Simulation summary

According to r²SCAN+U, MgMnO3 (space group No. 62) has an average Mg vibrational frequency ωav of 290 cm⁻¹, an average Mn vibrational frequency ωav of 341 cm⁻¹ and an average O vibrational frequency ωav of 468 cm⁻¹. According to r2SCAN, Cu2MgSiSeS3 (space group Cm) (remark: signs depend on the cell's orientation) has a d11 of 0.2 pC/N, a d12 of 0.1 pC/N, a d13 of -0.3 pC/N, a d15 of 4.8 pC/N, a d24 of -3.0 pC/N and a d26 of -1.1 pC/N. According to r2SCAN, Sr4GeN4 (space group P21/c) (at 600 K) has a third- to second-order force ratio F3/F2 in percent at classical thermal displacements of 24, a percent of heat-carrying phonon scattering due to four-phonon processes of 12 and a percentage contribution of tunneling to thermal conductivity of 43. At the PBEsol + SOC level, Hf2TlC (space group No. 194) shows a plasma energy ħω_p along a of 4.7 eV and an ωp (E ∥ c) of 1.6 eV. At the r2SCAN level, Ba2CuF6 (space group No. 139) (remark: has imaginary modes) shows a most negative vibrational frequency of the lattice of -271 cm⁻¹, a highest lattice vibrational frequency of 578 cm⁻¹ and a highest LO phonon frequency at Γ of 577 cm⁻¹. According to HSE06 + SOC, SrPt4P6 (space group No. 15) has a largest principal value of the undoped σ/τ tensor at 600 K of 0.0033 ×10¹⁸ per Ω m s, a largest principal value of the undoped σ/τ tensor at 900 K of 0.088 ×10¹⁸ per Ω m s, a σ2/τ (undoped, 600 K) of 0.0026 ×10¹⁸ per Ω m s, a σ2/τ (undoped, 900 K) of 0.069 ×10¹⁸ per Ω m s, a relaxation-time-normalized conductivity at 600 K (undoped, third-highest principal value) of 0.0023 ×10¹⁸ per Ω m s and a relaxation-time-normalized conductivity at 900 K (undoped, third-highest principal value) of 0.061 ×10¹⁸ per Ω m s. According to r2SCAN, aragonite CaCO3 (space group No. 62) has a static k value of 9.1. Experimentally, it has a static permittivity of 8.67 (aragonite, at 1 MHz). According to r2SCAN, AgMgRuF6 (space group No. 163) has a root-mean-square displacement of Ag along one axis at 298 K of 0.124 Å, a root-mean-square displacement of Mg along one axis at 298 K of 0.115 Å, a root-mean-square displacement of Ru along one axis at 298 K of 0.104 Å and a root-mean-square displacement of F along one axis at 298 K of 0.138 Å. At the HSE06 level, CaZnO2 (space group No. 62) shows an electronic dielectric constant of 3.74, a refr. index of 1.93, a birefringence of 0.016, a normal-incidence reflectivity from ε∞ of 0.101 and an electronic polarisability of 5.42 Å³ per formula unit. According to r²SCAN + SOC, holes in Ba2ZnSbN (space group P21/m) (remark: The undoped crystal's own electrons and holes change the coefficient by 10 μV/K or more up to 10¹⁸ per cm³ at 600 K and up to 10¹⁹ at 900 K, and the second set's often at heavier doping and lower temperature too. Those values hang on the gap, and on giving electrons and holes the same relaxation time. r2SCAN usually makes a gap too narrow. HSE06 gives these bands a gap of 0.96 eV) has a (S²σ/τ)_max at T = 300 K of 11 ×10¹⁰ W/(m K² s), a (S²σ/τ)_max at T = 600 K of 22 ×10¹⁰ W/(m K² s) and a (S²σ/τ)_max at T = 900 K of 31 ×10¹⁰ W/(m K² s). According to r2SCAN, sulvanite-type Cu3TaSe4 (space group P-43m) has an electronic dielectric constant of 6.56, an ε_ionic of 0.26, a refr. index of 2.56, a birefringence of 0.000, a normal-incidence reflectivity from ε∞ of 0.192 and an electronic polarisability of 28.3 Å³ per formula unit. At the r2SCAN level, Ti3CAs (space group Cmcm) shows a λe-ph of 0.30, a share of the total EPC constant due to the three lowest-frequency phonon branches of 14 %, a superconducting transition temperature of 0.00 K, a Tc (anisotropic) of 0.00 K, a phonon-enhanced Sommerfeld coefficient of 7.0 mJ/(K² mol of formula units) and a density of states at the Fermi level for both spins of 0.46 per eV per atom.